First-principles data

Sc2ZrIr9 (space group P4/mmm), neutral nitrogen at an interstitial site (N(i)), supercell size: 24 atoms | r²SCAN | density of states within about 0.4 eV of the Fermi level: 0.665 states/eV per atom
Ba2AuO2I (space group R-3m), neutral missing gold atom (v(Au)), 24-atom cell, chemical potentials of the pure elements | SevenNet-0 (machine-learned potential) | formation energy: 1.15 eV